Simulation summary

We ran PBEsol+D3(BJ) on In5AlN6 [R3] and found that its computed band gap is 0.28 eV.

When BeHgCdTe3 [Imm2] is calculated with revPBE0, the computed band gap is 2.01 eV.

When CoNiAg4 [P4/mmm] (on the lattice of CoNiCu4) is calculated with HSE, the computed band gap is 0.00 eV.

We ran HISS on YSc3In2N6 [P3m1] (+3% biaxial strain in the (10-10) plane) and found that its computed band gap is 1.90 eV.